DFT results

Task: estimate the r2SCAN+SOC result for Mo<sub>3</sub>WTi<sub>4</sub>C<sub>4</sub> (R3m).
Answer: mean atomic volume 12.6 Å3/atom

Task: estimate the DFT (PBEsol) result for Pt<sub>3</sub>W (P6<sub>3</sub>/mmc).
Answer: minimum optical phonon frequency ω<sub>min</sub> at the Γ point (imaginary modes negative) 76.76 1/cm